Calculated properties

[DFT-r2SCAN] ScTiFe₂ (Fm3̄m): net magnetic moment = 0.53 μB/atom
[optB86b-vdW] Ca₂La₂InI₅ (C2/m): net magnetic moment = 0.00 μB/atom
[DFT-r2SCAN] Ca₃Bi₂Sb (P6₃/mcm): net magnetic moment = 0.00 μB/atom
[DFT-PBE] CdPtF₆ (R3̄): net magnetic moment = 0.00 μB/atom